Calculated properties

With PBEsol, we obtain for the band of the rock of CH3 bonded to Si (the 3rd highest in wavenumber of 3 such; one mode per cell) at the reacting site before the step O-SiMe3* + InMe3 → O-InMe2* + SiMe4 (earlier: SiMe3(NMe2) binds at O-H and loses NMe2 as HNMe2) on α-cristobalite SiO2(101) surface with 4.9 single silanol groups per nm² (1.6 nm² cell) (remark: not checked against measurements; less sure, as it couples to atoms that were held; rough, from few k-points) an in-plane infrared intensity I_x + I_y per cell of 1.4 km/mol.